{"compound": "C8H10MnN4O6", "space_group": "P2_1/c", "method": "r2SCAN+rVV10", "zz component of the Mn electric-field-gradient tensor in its principal axis system [×10²¹ V/m²]": 3.18, "asymmetry parameter of the electric field gradient at Mn": 0.58, "size of the Mn NMR quadrupolar coupling CQ [MHz]": 25.4, "highest nuclear quadrupole resonance frequency of manganese [MHz]": 7.19}